First-principles data

With r2SCAN, we obtain for NaCuCrSe3 in P21/m a Cu–Se nearest-neighbor distance of 2.36 angstrom, a Cr–Se nearest-neighbor distance of 2.54 angstrom and a Na–Se nearest-neighbor distance of 3.01 angstrom.